crystal & space group & system & theory & result \\
\hline
Sr2P2O5 & No. 71 & same cell size and shape as Sr2B2O5 & HSE06 & calculated VBM–CBM gap 0.00 eV \\
In2TeSe & No. 156 & - & r2SCAN+D3(BJ) & average electron effective mass 0.10 m_e \\
BaSmFe2O5 & No. 123 & - & SevenNet-0 (machine-learned potential) & bulk modulus 113 GPa \\
HfRh4Cu2Si & No. 123 & - & rMS-RPBEl & density of states within about 0.2 eV of the Fermi energy 0.547 states/eV per atom \\